First-principles data

formula; symmetry; theory; result
tetragonal CuPd2LiH; #123; r2SCAN meta-GGA; "r2SCAN electron-phonon resistivity at room temperature in the lowest-resistivity direction 7.22 μΩ·cm; maximum-to-minimum directional resistivity ratio from the r²SCAN functional 1.25; phonon contribution to the resistivity at 77 K (Ziman formula, r2SCAN meta-GGA) 1.04 μΩ·cm; phonon-limited TCR at room temperature 0.43 % per K; Drude relaxation time at room temperature (r2SCAN) 21.3 fs; r2SCAN plasma frequency 5.45 eV"
CaGa2P2; R-3m; DFT (PBE); computed energy band gap 0.10 eV